Simulation summary

Calculations on δ-YH2 (Fm-3m) with r2SCAN yield an Y 4d orbital occupancy per atom of 2.1, a centre of gravity of the occupied Y 4d states with respect to the Fermi energy of -3.11 eV, a H 1s orbital occupancy per atom of 1.2 and a centre of gravity of the occupied H 1s states with respect to the Fermi energy of -5.06 eV.